compound	symmetry	system	functional	calculated band gap [eV]
Y3PtAl3Ge2	P-62m, #189	(10-10)-oriented surface, 18.0 Å film	DFT-HSE06	0.00
ordered In0.625Ga0.375Te0.5Se0.5	Cm, #8	two-dimensional crystal, 1 layer	HSE12s	1.56